First-principles data

Within r2SCAN meta-GGA, the (20-21) face of zirconium titanium nitride (Zr2TiN) [P6_3/mmc, No. 194] is found to have a surface energy of 1.92 J/m^2.

InAsTe3 [P2_1/c, No. 14] was studied in HSE06 hybrid DFT, where its theoretical minimum direct band gap equals 1.38 eV, its theoretical SOC-corrected band gap equals 1.16 eV, its theoretical density equals 5.18 g/cm^3 and its energy above the convex hull of competing phases equals 133 meV/atom.